Simulation summary

BaRuAgP (P4/nmm, tetragonal) / r2SCAN / Bader partial charge averaged over Ba sites: 1.25 e / Bader partial charge averaged over Ru sites: -0.14 e / Bader partial charge averaged over Ag sites: -0.43 e / Bader partial charge averaged over P sites: -0.68 e
NbVMo$_4$ (P4/mmm, tetragonal) / r2SCAN / average Bader volume per Nb atom: 14.6 Å^3 / average Bader volume per V atom: 11.1 Å^3 / average Bader volume per Mo atom: 16.9 Å^3
Ta$_3$Mo (Immm, orthorhombic) / r2SCAN / bare Drude plasma energy: 6.58 eV / minimum unscreened plasma energy over polarizations: 5.34 eV / lowest bulk plasmon energy: 14.52 eV / localised surface plasmon Q factor (−ε$_1$/ε$_2$) for 633 nm light: 0.09 / solar absorptance of an opaque sample: 36 % / fraction of daylight transmitted by a 10-nm-thick film: 24 %
Ra$_2$ZnBi$_2$ (Ibam, orthorhombic) / r²SCAN+rVV10 / volume: 39.8 Å³/atom
La2HfIr4Si3 (P-4m2) / r2SCAN / ΔH$_f$: -1.08 eV per atom
AgAuSe (Cc, monoclinic) / r²SCAN+rVV10 shifted to the HSE06 gap / calculated blueshift of the absorption onset from the bandgap: 0.28 eV / lowest photon energy with direct absorption coefficient α$_{dir}$ ≥ 10 μm⁻¹: 2.51 eV / α at 589 nm (direct transitions only): 2.7 per μm / maximum theoretical PV efficiency for a 0.5-micrometer-thick absorber (direct absorption only): 17.9 %
CaPd$_2$Ga (R-3m, rhombohedral) / r2SCAN / wavelength at the reflectance minimum: 580 nm / reflectance at the dip minimum: 46 %
La$_2$Pd$_4$ZnAl$_3$ (P-4m2, tetragonal) / r2SCAN / N_5d(E$_F$) of La in states/(eV·La atom): 1.16 / N_4f(E$_F$) of La in states/(eV·La atom): 0.10 / N_4d(E$_F$) of Pd in states/(eV·Pd atom): 0.22 / N_3d(E$_F$) of Zn in states/(eV·Zn atom): 0.012 / N_3p(E$_F$) of Al in states/(eV·Al atom): 0.84
Ag$_5$Cu$_2$F$_{12}$ (C2/m, monoclinic) / r2SCAN / modulus of rigidity (G): 14.8 GPa / Young's modulus: 41.3 GPa / Poisson's ratio σ: 0.40 / density: 5.74 g/cc / hydrostatic bulk modulus: 62.5 GPa / A^U: 1.6
BaSrPI (R3m) / r²SCAN+rVV10 / electron effective mass: 0.47 m₀
Ca$_2$Mg(NO$_3$)$_6$·12H$_2$O (R-3, rhombohedral) / r²SCAN+rVV10 / closest H–O contact distance: 0.97 Å / closest N–O contact distance: 1.23 Å / closest Mg–O contact distance: 2.07 Å / closest Ca–O contact distance: 2.42 Å
CaPd$_2$ (P6$_3$/mmc, hexagonal) / r2SCAN / Bader partial charge averaged over Ca sites: 1.37 e / Bader partial charge averaged over Pd sites: -0.69 e